* a shorted capacitor of polar (Pca21) Hf0.5Zr0.5O2 (001) between O-ended IrO2(100) electrodes, 8 cation planes thick, ordered alloy, rutile IrO2 strained to fit the film, abrupt single-domain model, polarization counted from cubic fluorite, with 1/2 O added for each outermost cation at its top interface, polarized toward the top interface, reached by spontaneous reversal from the opposite polarity: TASK on r2SCAN+rVV10 geometries (remark: the same calculation in HSE06 missed its lab check) Schottky barrier for electrons Φ$_{Bn}$ (P away from the contact) 4.33 eV, electron Schottky barrier height with polarization pointing toward the interface 3.22 eV, hole Schottky barrier height with polarization pointing away from the interface 1.00 eV, hole barrier height for polarization directed toward the interface 2.11 eV
* trigonal Ni$_{2}$Al$_{3}$ in #164, Y-on-Ni substitution (YNi), chemical-potential range limited by precipitation of the pure elements or by vacancies forming spontaneously, without other compounds as competing phases: r2SCAN meta-GGA (remark: not checked against measurements) heat of solution of bulk yttrium at the Ni-rich limit 3.39 eV, heat of solution of bulk yttrium at the Al-rich limit 1.80 eV
* α-cristobalite SiO2(101) with 4.9 single silanols per nm², band of the antisymmetric C-H stretch of CH3 bonded to N (the 3rd highest in wavenumber of 3 such; one mode per cell) at the reacting site after the step Hf-O-H* + SiH(NMe2)3 → Hf-O-SiH(NMe2)2* + HNMe2 (earlier: HfCl4 binds at O-H and loses Cl as HCl, then H2O replaces the grafted group's Cl with OH, releasing HCl (three times)), 1.6 nm² cell: r2SCAN+rVV10 (remark: such values missed their lab check in r2SCAN+rVV10; the product may have lower forms) wave number (harmonic) 3010 cm⁻¹, 0→1 transition wavenumber (Morse oscillator estimate) 2874 cm⁻¹, ω$_{harm}$ (D in place of H) 2229 cm⁻¹
* Cl substituting for Mo at the coincidence interface of tetragonal MoSi$_{2}$(110) with Ru(0001), 1 solute per 1.24 nm², 7:19 surface unit cell match, twist angle 4.2°, Ru strain 1.6% and 1.3%: RPBE (remark: the same calculation in r2SCAN missed its lab check; an idealized interface, with no sites tried inside the Ru; the conductor would break within itself first) Rice-Wang change in work of separation per solute atom, solute on the MoSi$_{2}$ fracture surface (negative if embrittling) -3.57 eV
* GaN, Ge–vacancy complex (GeGa–VN), overall spin moment 1 μB when the defect charge is +1, 0 μB when it is 0: HSE06 hybrid DFT (remark: such energies were too low in their lab check) vertical emission energy for radiative electron capture at charge state +1 0.15 eV, vertical optical ionization energy, electron to the conduction band, initial charge state 0 1.33 eV, E$_{em}$^vert (h⁺ capture, initial q = 0) 1.88 eV, vertical absorption energy for exciting a valence band electron to the defect at charge +1 3.07 eV
* shorted capacitor of wurtzite Al0.67Sc0.33N (0001) on Pt(111) and under Ti(0001), 8 cation planes thick, ordered alloy with zigzag chains of the rarer cation, fcc Pt and hcp Ti strained to fit the film, single domain, polarized away from the top interface: TASK on r2SCAN+rVV10 geometries (remark: not checked against measurements; an electrode reconstructed; an interface reacted) normal component of the electric field within the film (negative if directed against the polarisation) 7.8 MV/cm
* reaction Hf(NH2)Cp2Cl2* → HfCp2(NH)Cl2* + H* on Hf/N-terminated HfN(100): harmonic transition-state theory on RPBE//rev-vdW-DF2 log10 of the site-normalized backward rate constant in s⁻¹ at unit coverages, 300 °C -1.3
* pristine bixbyite In$_{2}$O$_{3}$(111) surface, ligand transfer O* + SOF2 → O-SOF* + F*, which hands F to a top In atom (originally bonded to 5 O), A = 1.78 nm² per surface cell: r2SCAN+rVV10 (remark: a ligand has nearly transferred in the adsorbed state) ΔZPE of activation from the adsorbed state -0.03 eV, zero-point energy correction to the pre-reaction adsorption energy 0.04 eV
* gaseous IrHF2, name: difluorohydridoiridium: binary-encounter-Bethe (BEB) theory on G0W0 levels//ωB97X-D3(BJ) (remark: not checked against measurements) total electron-impact ionization cross section at 70 eV 8.41 Å², total electron-impact ionization cross section at 100 eV 8.59 Å², total electron-impact ionization cross section at 200 eV 7.43 Å², total electron-impact ionization cross section at 500 eV 4.71 Å², total electron-impact ionization cross section at 1000 eV 2.95 Å²
* amorphous InGaZnO$_{4}$ with 6.9 OH/nm², band of the O-H stretch of OH bonded to Ga and In (one mode per cell) at the reacting site before the step O-HfCl3* + H2O → O-HfCl2(OH)* + HCl (earlier: HfCl4 binds at O-H and loses Cl as HCl), A$_{cell}$ = 1.2 nm²: DFT (PBEsol) (remark: one small patch, and a learned potential made the glass; other bonds also changed, which the equation doesn't show) mean length of the bonds involved in the stretch 0.975 Å
* zircon (ZrSiO$_{4}$), interstitial B (B$_{\mathrm{i}}$): DD-RSH-CAM (remark: a lower state may be missing; this method missed its lab check) transition level (+1/+3) above E$_{v}$ 5.56 eV, transition level (+1/+3) below E$_{c}$ 2.43 eV, transition level (-1/+1) above E$_{v}$ 6.11 eV, transition level (-1/+1) below E$_{c}$ 1.89 eV, transition level (-3/-1) above E$_{v}$ 6.75 eV, transition level (-3/-1) below E$_{c}$ 1.25 eV
* encounter complex in the gas-phase protolytic reaction of Ta(NH$_{2}$)Br$_{4}$ with NH$_{3}$ yielding Ta(NH$_{2}$)$_{2}$Br$_{3}$ and HBr, in the singlet electronic state: r2SCAN-D4//ωB97X-D3(BJ) (remark: not checked against measurements) enthalpy minus the summed enthalpies of the isolated reactants, all at 298 K -91.7 kJ/mol
* Ga3AlP4 in P-43m, Zr on Al's site, an ordered alloy, in the growth that favours it most, with chemical potentials relative to the elements of -2.99 eV for Zr and -1.35 eV for Al: r2SCAN with HSE06 band edges (remark: not checked against measurements) formation energy in the +1 charge state with the Fermi level at the valence band maximum 1.50 eV, formation energy in the 0 charge state with the Fermi level at the valence band maximum 2.96 eV, formation energy in the -1 charge state with the Fermi level at the valence band maximum 5.00 eV, formation energy in the -3 charge state with the Fermi level at the valence band maximum 10.52 eV, defect formation energy with E$_{F}$ halfway between the VBM and CBM 2.64 eV
* clean 2×1-reconstructed Si(001) surface, band of the Si-Sn stretch of SnH3 bonded to Si (mixed with the motion of the slab's own bonds; one mode per cell) at the reacting site after the step SnH4(g) → SnH3* + H* (at the two atoms of one dimer (bare Si and bare Si)), A$_{cell}$ = 2.4 nm²: DFT (PBEsol) (remark: not checked against measurements; the product may have lower forms; less sure, as it couples to atoms that were held) integrated IR absorption intensity per cell, polarised along the surface normal 0.4 km/mol
* amorphous In-Ga-Zn-O (In:Ga:Zn = 5:1:6), O atom (bonded to 1 In and 3 Zn; 2.66 Å from the defect) at an O vacancy holding two H (charge +2; as one H on metal and a hydroxyl; the missing O was bonded to 1 In and 2 Zn; nearest metals Zn at 1.9 Å, Zn at 2.0 Å, In at 2.2 Å, Zn at 2.7 Å and Zn at 3.1 Å): HSE06 on r2SCAN geometries (remark: such values missed their lab check; a learned potential made the glass) C_Q (e²qQ/h) of ¹⁷O -2.12 MHz
* surface reaction CH$_{3}$CH$_{2}$CH$_{2}$_ads → CH$_{3}$CHCH$_{2}$_ads + H_ads on single-crystal Pt(111): r2SCAN+rVV10//rev-vdW-DF2 (remark: not checked against measurements) reaction energy with each species adsorbed separately -0.51 eV
* MgO, N-on-O substitution (NO), overall spin moment 1 μB when the defect charge is +2, 2 μB when it is +1: HISS (remark: one charge is never the lowest (negative U); a lower electronic state was found; one vibration describes it poorly; such barriers missed their lab check, and real ones can be far lower) classical activation energy for hole capture at charge +1, from the CC diagram 0.86 eV
* Si-substituted cubic BN (F-43m) ([Si] = 5.3×10²¹ cm⁻³, 6.25% of N sites), periodically repeated neutral impurity with -43m point symmetry, at the pure host's r2SCAN lattice constants, SOC not included: TASK on r2SCAN geometries (remark: not checked against measurements; another form is close in energy, and other methods may prefer it; its carriers are neither clearly free nor bound; the valence band edge is ill-defined) calculated average energy of the lowest majority-spin dopant band in the gap above the VB edge 1.16 eV, calculated onset of the lowest majority-spin impurity band in the gap relative to E$_{VBM}$ 0.96 eV, calculated lowest majority-spin in-gap IB top above the VBM 2.01 eV, occupation of the lowest in-gap majority-spin impurity band 100 %, Si weight of the lowest majority-spin impurity band in the band gap 28 %, Si-neighbor weight of the lowest impurity band in the majority-spin gap 34 %
* gaseous Sc(SMe)3, name: tris(methanethiolato)scandium: PBE0-D3(BJ)//ωB97X-D3(BJ) (remark: not checked against measurements) vertical ionization energy 8.47 eV, adiabatic ionisation potential (AIP) for forming the rearranged cation 7.88 eV, electron affinity at the fixed neutral geometry 0.80 eV, EA_adiab 1.14 eV, vertical electron detachment energy of the anion 1.27 eV
* chlorine-doped 2H-MoS$_{2}$ (P63/mmc) at a doping level of 7.7×10²⁰ atoms/cm³ (2.08% S-site substitution), bulk vdW solid, neutral dopant array, undoped-host lattice parameters from r2SCAN+rVV10, site point group m, SOC off: LAK on r2SCAN+rVV10 geometries (remark: not checked against measurements; another form is close in energy, and other methods may prefer it) energy shift upon doping of the lowest majority-spin level of the split conduction band minimum -0.077 eV, spectral weight of the lowest majority-spin level of the split conduction band minimum 26 %, doping-induced shift of the second-lowest majority-spin CBM sublevel -0.027 eV, majority-spin weight of the second-lowest level split from the CBM 30 %, doping-induced shift of the third-lowest level into which the conduction band edge splits, majority spin 0.027 eV, SW of the third-lowest conduction-band-edge sublevel, majority spin 23 %
* Si-H bond breaking by aqueous OH⁻ etchant on silicon (Si(SiH$_{3}$)$_{2}$(OH)-H cluster model), 3 additional explicit water molecules, 1 M etchant, associative pathway, not the lowest path found: r2SCAN-D4/SMD//B3LYP-D4 (remark: this method missed its lab check; rough, as a constrained structure stands in for a saddle) ΔG‡ at 25 °C (maximum rise in G from the reactants or any prior minimum) 47.0 kJ/mol
* Zn(C$_{2}$H$_{5}$)$_{2}$(a) → Zn(C$_{2}$H$_{5}$)(a) + C$_{2}$H$_{5}$(a) on chlorine-precovered ruthenium (0001) at 5.9 Cl nm⁻², lateral cell area: 1.02 nm²: RPBE//rev-vdW-DF2 (remark: no saddle was found on the path; the clean surface's value is doubtful) shift in the gas-referenced energy maximum of the proposed path relative to the clean surface 0.48 eV
* EtSH adsorbed on hydroxylated monoclinic ZrO2(001), with 7.5 bridging OH per nm², coverage 0.93 per nm², intact: r2SCAN+rVV10 (remark: not checked against measurements) ΔE$_{ads}$ (negative means binding) -0.89 eV
* gas-phase reaction Hf(N(CH3)2)3Cp + cyclo[NHSiH2NHSiH2] → Hf(NHSiH2NHSiH2(cyclo[CHCHCHCHCH]))(N(CH3)2)3, second reactant: a molecular model of a silazane ring of two Si; surface modeled: silicon nitride: ωB97X-D3(BJ) (remark: the new group bends back onto the metal, which a surface may not allow) Hf–C distance in the product (broken bond) 5.23 Å, MBO(Hf···C) for the cleaved bond in the product 0.00, Hf-N distance in the product (new bond) 2.11 Å, Mayer bond order between the newly bonded Hf and N atoms in the product 0.92, Si-C distance in the product (new bond) 1.91 Å, Mayer bond order between the newly bonded Si and C atoms in the product 0.90